Calculations on GdAgGa₂Al [I-4m2] with GGA-PBEsol yield a density of states within about 0.2 eV of the Fermi level of 0.291 states/eV per atom, a spin polarisation near the Fermi level of -26.92 %, a shear modulus (Hill average) of 55.16 GPa, a Young's modulus (Hill average) of 137.3 GPa, an elastic constant C11 of 148.6 GPa and an elastic constant C12 of 49.65 GPa.

With DSH, we obtain for CaZn₃Se₄ [Pm] a calculated smallest direct gap of 2.999 eV.

With r2SCAN+rVV10, we obtain for ordered Hg₀.₅Zn₀.₅Se₀.₅Te₀.₅ [R3m] a volume of 28.5 Å³ per atom.

Calculations on TiRu3 [Pm-3m] with r²SCAN yield a lowest optical phonon at the zone centre (negative if imaginary) of 132.2 cm⁻¹.

With r2SCAN+rVV10, we obtain for YInSc₂Te₂ [P4mm] ((001) in-plane biaxial strain of +0.8%) a density of states within about 0.2 eV of the Fermi level of 0.900 states/eV per atom.

With r²SCAN, we obtain for NbIr₂Al [Fm-3m] a lowest optical phonon at the zone centre (negative if imaginary) of -120.7 cm⁻¹.

Calculations on Tl₂H₂I₃Br [Fmm2] with GGA-PBEsol yield an electron effective mass of 0.24 electron masses.

Calculations on Zr6CB5 [P4/mmm] (on the lattice of Zr6CN5) with HSE yield a density of states within about 0.4 eV of the Fermi level of 0.380 states/eV per atom.